{"compound": "RbYBeF₆", "space_group": "P2₁/m", "method": "DFT-r2SCAN", "κL along the highest-κ direction at room temperature (r2SCAN, BTE) [W/(m K)]": 2.66, "phonon mean free path at 50% cumulative lattice thermal conductivity at room temperature (BTE, r2SCAN) [nm]": 17.6, "mean κ_lat at room temperature with no phonon–isotope scattering (r2SCAN phonon BTE) [W/(m K)]": 2.11, "4-phonon to total scattering rate ratio for heat-carrying modes (phonon BTE, r2SCAN, 300 K) [%]": 15}
{"compound": "potassium metagallate", "space_group": "Pna2₁", "system": "temperature: 300", "method": "DFT-r2SCAN", "κL along the highest-κ direction at room temperature (r2SCAN, BTE) [W/(m K)]": 2.37, "mean κ_lat at room temperature with no phonon–isotope scattering (r2SCAN phonon BTE) [W/(m K)]": 1.88, "4-phonon to total scattering rate ratio for heat-carrying modes (phonon BTE, r2SCAN, 300 K) [%]": 21, "phonon mean free path at 50% cumulative lattice thermal conductivity at room temperature (BTE, r2SCAN) [nm]": 10.9}
{"compound": "BaCuScS₃", "space_group": "Cmcm", "system": "temperature: 300", "method": "r2SCAN+rVV10", "κL along the highest-κ direction at room temperature (r2SCAN, BTE) [W/(m K)]": 5.05, "lattice thermal conductivity along the least conductive direction at room temperature (dispersion-corrected r2SCAN) [W/(m K)]": 3.02, "r2SCAN+rVV10 anisotropy ratio (max/min) of the lattice thermal conductivity at room temperature": 1.7, "mean κ_lat at room temperature with no phonon–isotope scattering (r2SCAN phonon BTE) [W/(m K)]": 3.83, "mean phonon Γ/ω (r2SCAN+vdW, 300 K) [%]": 1.8, "4-phonon to total scattering rate ratio for heat-carrying modes (phonon BTE, r2SCAN, 300 K) [%]": 8}
{"compound": "HoCuS₂", "space_group": "Pnma", "system": "temperature: 300", "method": "r2SCAN+rVV10", "κL along the highest-κ direction at room temperature (r2SCAN, BTE) [W/(m K)]": 2.93, "mean κ_lat at room temperature with no phonon–isotope scattering (r2SCAN phonon BTE) [W/(m K)]": 2.33, "4-phonon to total scattering rate ratio for heat-carrying modes (phonon BTE, r2SCAN, 300 K) [%]": 17, "phonon mean free path at 50% cumulative lattice thermal conductivity at room temperature (BTE, r2SCAN) [nm]": 36.4}
{"compound": "K₂SnAs₂", "space_group": "Ibam", "system": "temperature: 300", "method": "r2SCAN+rVV10", "κL along the highest-κ direction at room temperature (r2SCAN, BTE) [W/(m K)]": 1.16, "mean κ_lat at room temperature with no phonon–isotope scattering (r2SCAN phonon BTE) [W/(m K)]": 0.84, "mean phonon Γ/ω (r2SCAN+vdW, 300 K) [%]": 5.4, "off-diagonal share of the phonon thermal conductivity at room temperature (r2SCAN including dispersion interactions) [%]": 14, "4-phonon to total scattering rate ratio for heat-carrying modes (phonon BTE, r2SCAN, 300 K) [%]": 19, "phonon mean free path at 50% cumulative lattice thermal conductivity at room temperature (BTE, r2SCAN) [nm]": 11.4}
{"compound": "NaAlSi₂S₆", "space_group": "Cc", "system": "temperature: 300", "method": "DFT-r2SCAN", "κL along the highest-κ direction at room temperature (r2SCAN, BTE) [W/(m K)]": 1.40, "mean κ_lat at room temperature with no phonon–isotope scattering (r2SCAN phonon BTE) [W/(m K)]": 1.18, "4-phonon to total scattering rate ratio for heat-carrying modes (phonon BTE, r2SCAN, 300 K) [%]": 17, "phonon mean free path at 50% cumulative lattice thermal conductivity at room temperature (BTE, r2SCAN) [nm]": 20.8}
{"compound": "BiCd₂VO₆", "space_group": "Cmc2₁", "system": "temperature: 300", "method": "DFT-r2SCAN", "κL along the highest-κ direction at room temperature (r2SCAN, BTE) [W/(m K)]": 2.78, "mean κ_lat at room temperature with no phonon–isotope scattering (r2SCAN phonon BTE) [W/(m K)]": 2.05, "4-phonon to total scattering rate ratio for heat-carrying modes (phonon BTE, r2SCAN, 300 K) [%]": 9, "phonon mean free path at 50% cumulative lattice thermal conductivity at room temperature (BTE, r2SCAN) [nm]": 18.7}
{"compound": "FePS", "space_group": "P2₁/c", "system": "temperature: 300", "method": "DFT-r2SCAN", "κL along the highest-κ direction at room temperature (r2SCAN, BTE) [W/(m K)]": 56.67, "mean κ_lat at room temperature with no phonon–isotope scattering (r2SCAN phonon BTE) [W/(m K)]": 56.73, "4-phonon to total scattering rate ratio for heat-carrying modes (phonon BTE, r2SCAN, 300 K) [%]": 4, "phonon mean free path at 50% cumulative lattice thermal conductivity at room temperature (BTE, r2SCAN) [nm]": 69.5}
{"compound": "CsLaZr₂O₆", "space_group": "Pmc2₁", "system": "temperature: 300", "method": "DFT-r2SCAN", "κL along the highest-κ direction at room temperature (r2SCAN, BTE) [W/(m K)]": 2.60, "mean κ_lat at room temperature with no phonon–isotope scattering (r2SCAN phonon BTE) [W/(m K)]": 2.18, "4-phonon to total scattering rate ratio for heat-carrying modes (phonon BTE, r2SCAN, 300 K) [%]": 13, "phonon mean free path at 50% cumulative lattice thermal conductivity at room temperature (BTE, r2SCAN) [nm]": 6.4}
{"compound": "Na₂Ca(CO₃)₂", "space_group": "R3̄", "system": "temperature: 300", "method": "DFT-r2SCAN", "κL along the highest-κ direction at room temperature (r2SCAN, BTE) [W/(m K)]": 1.78, "smallest principal value of the lattice thermal conductivity tensor at room temperature from the Boltzmann transport equation with r²SCAN [W/(m K)]": 1.75, "κL anisotropy (max/min) at room temperature from the r²SCAN phonon BTE": 1.02, "mean κ_lat at room temperature with no phonon–isotope scattering (r2SCAN phonon BTE) [W/(m K)]": 1.78, "⟨Γ/ω⟩ (phonon BTE, r2SCAN, 300 K) [%]": 7.6, "phonon mean free path at 50% cumulative lattice thermal conductivity at room temperature (BTE, r2SCAN) [nm]": 6.1}
{"compound": "β-TaON", "space_group": "P21/c", "system": "temperature: 300", "method": "DFT-r2SCAN", "κL along the highest-κ direction at room temperature (r2SCAN, BTE) [W/(m K)]": 24.83, "smallest principal value of the lattice thermal conductivity tensor at room temperature from the Boltzmann transport equation with r²SCAN [W/(m K)]": 22.80, "κL anisotropy (max/min) at room temperature from the r²SCAN phonon BTE": 1.09, "mean κ_lat at room temperature with no phonon–isotope scattering (r2SCAN phonon BTE) [W/(m K)]": 24.12, "⟨Γ/ω⟩ (phonon BTE, r2SCAN, 300 K) [%]": 0.9, "relative coherence contribution to the lattice thermal conductivity at room temperature (BTE, r2SCAN) [%]": 1}
{"compound": "pyrite-type cobalt phosphosulfide", "system": "temperature: 300", "method": "DFT-r2SCAN", "κL along the highest-κ direction at room temperature (r2SCAN, BTE) [W/(m K)]": 51.38, "smallest principal value of the lattice thermal conductivity tensor at room temperature from the Boltzmann transport equation with r²SCAN [W/(m K)]": 51.38, "κL anisotropy (max/min) at room temperature from the r²SCAN phonon BTE": 1.00, "mean κ_lat at room temperature with no phonon–isotope scattering (r2SCAN phonon BTE) [W/(m K)]": 53.18, "⟨Γ/ω⟩ (phonon BTE, r2SCAN, 300 K) [%]": 0.1, "relative coherence contribution to the lattice thermal conductivity at room temperature (BTE, r2SCAN) [%]": 0.0}